First-principles data

crystal	symmetry	functional	result
Ba3CdTi2O8	P-3m1	r2SCAN	mean Bader basin volume (Ba) 24.2 Å³; mean Bader basin volume (Cd) 13.6 Å³; mean Bader basin volume (Ti) 8.1 Å³; mean Bader basin volume (O) 15.9 Å³
(C4H4N2)(C6H2O2F4)	P-1	r2SCAN + spin-orbit coupling	valence spin splitting 0.00 meV; valence spin splitting coefficient α 0.00 eV Å; conduction spin splitting 0.00 meV; conduction spin splitting coefficient α 0.00 eV Å
Tl3PmEr2Se6	C2/m	r2SCAN+rVV10 shifted to the HSE06 gap	refractive index at 589 nm (along b) 2.96; refractive index at 589 nm (along a) 2.96; refractive index at 589 nm (perpendicular to the ab plane) 3.08
GdNiSb	F-43m	r2SCAN	nearest neighbours (Gd–Ni) 2.76 Å; nearest neighbours (Ni–Sb) 2.76 Å
YAlTiO5	Pbam	HSE06	theoretical least direct gap 5.26 eV; theoretical band gap with spin-orbit coupling 5.21 eV
NaBa3PdO6	R-3c	r2SCAN	formation energy -2.06 eV per atom
Cs2UBr5F	Cm	r2SCAN+U	other spins edge below the valence band top 1.08 eV; other spins edge above the conduction band bottom 0.86 eV
Ho2SbO2	I4/mmm	r2SCAN	absorption of a small sphere in water (400 to 700 nm) 27 μm²/μm³; absorption of a small sphere in water (700 to 1350 nm) 3.2 μm²/μm³
K2HgGeO4	I-4	r2SCAN	distance to the next valence band 0.47 eV
La5Cu2Ag5	C2/m	r2SCAN	plasma frequency 2.69 eV; rms Fermi velocity 3.07 ×10⁵ m/s; resistivity times mean free path 22.6 ×10⁻¹⁶ Ω m²; lowest plasma frequency 2.19 eV; highest plasma frequency 3.34 eV; resistivity times mean free path along best axis 16.0 ×10⁻¹⁶ Ω m²
ScMgIrPt	P4mm	r2SCAN	interband ε2 (3 eV) 8.2; interband ε2 (5 eV) 10
K4In2Si8O21	P21/c	HSE06	theoretical least direct gap 5.76 eV; theoretical band gap with spin-orbit coupling 5.75 eV